A (0001)-oriented surface of trigonal Na₃InCl₆ (space group P-31c) (12.4 Å film) was studied in mTASK, where its ionization energy equals 8.96 eV.
A (010)-oriented surface of InGa₄P₄As (space group Cm) (3.9 Å film) was studied in DFT-PBEsol, where its ionization energy equals 5.47 eV.
Within BLYP, a (11-20)-oriented surface of Cd₄HgS₂Se₃ (space group R3m) (8.5 Å film) is found to have an ionization energy of 5.51 eV.
Within PBEsol+D3, a (11-20)-oriented surface of MgCu₂Se₂ (space group R-3m) (11.7 Å film) is found to have an ionization energy of 4.77 eV.
Within HLE16, the (11-20) surface of LiAgC2 (space group P-6m2) (3.8 Å film) is found to have an ionization energy of 7.44 eV.
Within MS-B86bl, a nanosheet of Hf₂PtSe₄Te₂ (remark: doubtful) is found to have an ionization energy of 4.70 eV.
A (100)-oriented surface of HgSe (space group Pmmn) (10.8 Å film) was studied in DFT (LDA), where its ionization energy equals 5.68 eV. Experimentally, HgSe (F-43m) has an ionisation energy of 5.8 eV (photoelectric threshold).
A (10-11)-oriented surface of CaTiO₃ (space group R-3) (17.4 Å film) was studied in r²SCAN+rVV10, where its ionization energy equals 5.18 eV.
Within DFT-HSE06, the (010) surface of Ge3Si (space group P21/m) (11.8 Å film, hydrogen-capped) is found to have an ionization energy of 4.69 eV.
Te substituting for Se (site 1 of 3) in a sheet of Hf2SSe3 (1 in 18) was studied in DFT-HSE06, where its ionization energy equals 6.13 eV.
The (11-20) surface of PbTe (space group P63/mmc) (13.5 Å film) was studied in DFT-r2SCAN, where its ionization energy equals 4.59 eV. Experiment gives PbTe (Fm-3m) an ionisation energy of 5 eV (photoemission threshold).
Within HLE16, the (100) surface of TlNbOF4 (space group C2) (4.6 Å film) is found to have an ionization energy of 10.11 eV.
A (11-20)-oriented surface of InAl₄P₄As (space group R3m) (4.0 Å film) was studied in DFT-r2SCAN, where its ionization energy equals 6.12 eV.
Within DFT-r2SCAN, a (010)-oriented surface of Sr₂CaIn₂As₄ (space group C2/m) (8.5 Å film) is found to have an ionization energy of 3.75 eV.
Within PBEsol+D3, a (100)-oriented surface of SrHF (space group P4/nmm) (14.3 Å film) is found to have an ionization energy of 3.91 eV.
A (110)-oriented surface of Ra₂CaWO₆ (space group Fm-3m) (6.0 Å film) was studied in DFT-PBEsol, where its ionization energy equals 5.00 eV.
Within DFT-PBEsol, a (100)-oriented surface of AgZn₂BO₄ (space group I-42m) (4.7 Å film) is found to have an ionization energy of 6.36 eV.
Within DFT-r2SCAN, a (11-20)-oriented slab of Ba₄CaTe₅ (about 10 Å thick ({110} on the underlying cubic axes), with Pb for the outermost Ba) is found to have an ionization energy of 5.29 eV.
A (100)-oriented surface of Sb₆S₂Te₇ (space group C2/m) (8.3 Å film) was studied in DFT-PBEsol, where its ionization energy equals 4.81 eV.
Within DFT-HSE06, a nanosheet of Hf₂Sn₂PtSe₁₀ is found to have an ionization energy of 6.30 eV.
Within DFT-HSE06, a (11-20)-oriented surface of CsInBiH (space group P3m1) (9.5 Å film) is found to have an ionization energy of 3.93 eV.
A (110)-oriented surface of BaAs₂Te₂Se₆ (space group P-1) (13.0 Å film) was studied in DFT-HSE06, where its ionization energy equals 5.26 eV.
A (010)-oriented surface of InAlPSb (space group Cc) (17.0 Å film) was studied in DFT-HSE06, where its ionization energy equals 5.34 eV.
A (001)-oriented surface of LiYS₂ (space group I4₁/amd) (11.0 Å film) was studied in WC, where its ionization energy equals 4.75 eV.
A (11-20)-oriented surface of Pb₃Sn₂Se₄Te (space group R3m) (6.5 Å film) was studied in r²SCAN+rVV10, where its ionization energy equals 4.62 eV.
A (110)-oriented surface of Cs₂RbFeF₆ (space group Fm-3m) (9.7 Å film) was studied in DFT-HSE06, where its ionization energy equals 7.33 eV.
A nanosheet of HfPt₂S₂Se₄ (space group C2/m) (1 layer) was studied in rev-vdW-DF2, where its ionization energy equals 5.52 eV.
Within r²SCAN+D3(BJ)-ATM, a (110)-oriented surface of BaGeAs₂ (space group I-42d) (15.8 Å film) is found to have an ionization energy of 3.80 eV.
Within DFT-HSE06, a (010)-oriented surface of Ca₅ZnO₆ (space group C2/m) (10.0 Å film) is found to have an ionization energy of 4.25 eV.
Within TASK, the (100) surface of YAgSe2 (space group P-421m) (6.6 Å film) is found to have an ionization energy of 6.52 eV.
A (001)-oriented surface of CdHfF₆ (space group Fm-3m) (4.2 Å film) was studied in r²SCAN+D3(BJ)-ATM, where its ionization energy equals 9.50 eV.
A (010)-oriented surface of MgVO₃ (space group Cmcm) (10.1 Å film) was studied in DFT-PBEsol, where its ionization energy equals 4.45 eV.